Simulation summary

Calculations on monolayer CH stacked on monolayer PtTeS with r2SCAN+rVV10 with HSE06 band edges (remark: unreliable, as it has next to no gap; this method failed a lab check: barrier for holes) yield a valence band offset ΔEv (positive if lower in CH) of -0.457 eV.
Calculations on CaFI on GeSe with r2SCAN+rVV10 with HSE06 band edges (remark: this method failed a lab check: barrier for holes) yield a valence band offset ΔEv (positive if lower in CaFI) of 2.07 eV.